Compound  Space group  Functional  Formation energy per atom [eV/atom]
triclinic C15H14Cl2  P-1  r²SCAN+rVV10  0.05